Simulation summary

Task: estimate the r²SCAN, for the best-conducting or the mean polarisation result for Rh3Se8 [R-3] (remark: above a zero of ε1 at 0.67 eV that is too damped to count).
Answer: energy of the lowest plasmon for the best-conducting or the mean polarisation 21.64 eV

Q: What does HSE06 give for GaCd2AgSe4 [Cm]?
A: The complexity factor of the electrons in HSE06 is 0.9, the electron mass in HSE06, in the lightest direction is 0.10 mₑ, the electron mass in HSE06, in the heaviest direction is 0.16 mₑ, the least vertical distance from the electrons' band to the next, near its edge, in HSE06 is 1.35 eV, the assured complexity factor of the electrons in HSE06 is 0.9 and the assured density-of-states mass of the electrons in HSE06 is 0.12 mₑ.

Q: What does r²SCAN give for Ti3CrTe6 [R-3]?
A: The largest atomic moment is 3.61 μB, the magnetisation is 0.27 T, the size of the spin polarisation at Fermi level is 96 % and the lead of parallel spins over the best other order is 15 meV per magnetic atom.

Task: estimate the r²SCAN+rVV10 result for InCd2AgSe4 [I-42m] (temperature: 300, grain: 20).
Answer: lattice thermal conductivity along c at 300 K by the Boltzmann equation in r2SCAN 1.44 W/(m K)

Task: estimate the r²SCAN+U result for Ni2Li5O2F5 [I4/mmm].
Answer: largest atomic moment 1.66 μB, magnetisation 0.00 T and lead of parallel spins over the best other order -82 meV per magnetic atom

Q: What does r²SCAN, with independent particles give for PbAu10Ba [I41/amd]?
A: The film's extinction coefficient k at 365 nm is 2.34 and the film's refractive index n at 365 nm is 1.76.

Q: What does Boltzmann equation in r²SCAN+U give for V2NiO6 [P-1]?
A: The share of the lattice thermal conductivity that is tunnelling between modes at 300 K by the Boltzmann equation in r2SCAN+U is 9.00 % and the mean width of the phonons, as a share of their frequency, in r2SCAN+U at 300 K is 1.7 %.

Task: estimate the r²SCAN+DMFT at 600 K with a fixed double counting, paramagnetic, with an assumed rate for phonons result for Mn4Y3LaSi4 [P4mm].
Answer: resistivity at 600 K by DMFT 203 μΩ cm and Seebeck coefficient at 600 K by DMFT -10.6 μV/K

Task: estimate the r²SCAN result for Cu2LaSb2 [Cmcm].
Answer: volume 22 Å³/atom

Task: estimate the r²SCAN, harmonic result for Zn3Nb3N [Fd-3m].
Answer: lowest optical phonon at Γ (negative if imaginary) by r2SCAN 93 cm⁻¹, highest phonon at Γ without the LO shift by r2SCAN 572 cm⁻¹, lowest phonon among the waves that double the cell (negative if imaginary) by r2SCAN 80 cm⁻¹, most imaginary phonon (negative, or 0 if there is none) by r2SCAN 0 cm⁻¹, top of the phonon spectrum by r2SCAN 572 cm⁻¹ and mean phonon frequency by r2SCAN 225 cm⁻¹

Q: What does r²SCAN give for Ga5Co3Sc2(110) surface [Ibam]?
A: The surface energy is 1.5 J/m2.

Task: estimate the r²SCAN+rVV10 result for MoZrN2 [P63/mmc].
Answer: bulk modulus 295 GPa

Task: estimate the r²SCAN+U result for FeCrP2O8 [P21/m].
Answer: shear modulus 61 GPa and Young's modulus 145 GPa

Task: estimate the PBEsol result for CuTi2Si4 [Cmcm].
Answer: phonon-limited resistivity at 300 K along the best direction 21.96 μΩ cm, ratio of the highest to the lowest resistivity by direction 3.84, phonon-limited resistivity at 77 K by Ziman's formula 2.02 μΩ cm, rise of the phonon-limited resistivity with temperature at 300 K 0.429 % per K, Drude lifetime of the electrons at 300 K 20.6 fs and plasma energy in PBEsol 2.78 eV

Task: estimate the linear response in r²SCAN result for Ti8CN3 [Cmmm] (spin-orbit: if heavy).
Answer: electron-phonon coupling λ in r2SCAN, with any correction for spin-orbit coupling 0.31

Q: What does r²SCAN+rVV10 give for Cu5Pt7(011) surface [Pmm2]?
A: The surface energy is 2.1 J/m2.

Q: What does the Boltzmann equation for a metal (on r²SCAN's electron-phonon coupling, with PBEsol's spin-orbit correction) give for Sc3PbN2 [P63/mmc]?
A: The mean free path of electrons at 300 K in r2SCAN, with any correction for spin-orbit coupling is 15.0 nm, the phonon-limited resistivity at 300 K is 16.17 μΩ cm, the resistivity at 300 K of a square wire 8 nm wide in r2SCAN, with any correction for spin-orbit coupling is 24.8 μΩ cm, the Drude lifetime of the electrons at 300 K in r2SCAN, with any correction for spin-orbit coupling is 24.9 fs, the ratio of the highest to the lowest resistivity by direction in r2SCAN, with any correction for spin-orbit coupling is 9.64 and the phonon-limited resistivity at 300 K along the best direction in r2SCAN, with any correction for spin-orbit coupling is 11.34 μΩ cm.

Task: estimate the an optimally tuned hybrid (PBE-based) result for MoSc2O6 [P42/mnm].
Answer: tuned share of exact exchange at short range 20.2 % and spread of the Wannier function that it's tuned on 1.20 Å²

Q: What does r²SCAN+rVV10 give for SnNiZr half-Heusler(100) surface (spin-unpolarized)?
A: The surface energy is 2.2 J/m2.

Q: What does r²SCAN give for SrNb8O14 [Pbam]?
A: The bulk modulus is 190 GPa.

Task: estimate the a thermal average over PBEsol's bands (fitted to HSE06's, with spin-orbit coupling) result for Rb2GeTeO6 [R3].
Answer: holes' conductivity mass on HSE06's bands 7.012 mₑ

Task: estimate the r²SCAN+rVV10 result for luzonite-type In3GaAs4 [P-43m].
Answer: shear modulus 32 GPa and Young's modulus 82 GPa

Task: estimate the r²SCAN+rVV10 with independent particles and HSE06's gap result for In4MnZnS8 [Cm].
Answer: spread of the onset of absorption between polarisations 0.06 eV, electronic permittivity by independent particles 5.85 and absorption coefficient at 589 nm 0.08 per μm

Q: What does PBEsol give for In2Sc2Se [R-3m] (wavelength: 633, thickness: 10)?
A: The yellowness b* is 3, the chroma C* is 7, the share of sunlight that a flat surface absorbs is 41 %, the transmittance of daylight through a film 10 nm thick is 35 %, the width of the hyperbolic range of photon energy is 0.00 eV and the contrast of the reflectance between polarisations at 633 nm is 8 points.